Simulation summary

crystal, system, method, remark, ⁶⁷Zn NQCC (C_Q) [MHz]
amorphous Ga-Zn oxide (Ga:Zn = 2:1), "Zn atom (bonded to 3 O and 1 H; to 4 O without the defect; 1.69 Å from the defect) at an O vacancy holding one H (charge +1; as H on metal; the missing O was bonded to 2 Ga and 1 Zn; nearest metals Zn at 1.7 Å, Ga at 1.8 Å, Ga at 3.1 Å, Ga at 3.3 Å and Ga at 3.3 Å)", HSE06 on r2SCAN geometries, "such values missed their lab check; a learned potential made the glass; the sign means little, as η is near 1", 12.5
amorphous In-Zn oxide (In:Zn = 1:2), "Zn atom (bonded to 4 O at 1.96 to 2.05 Å), defect-free, quenched sample 4", HSE06 on r2SCAN geometries, such values missed their lab check; a learned potential made the glass, 17.3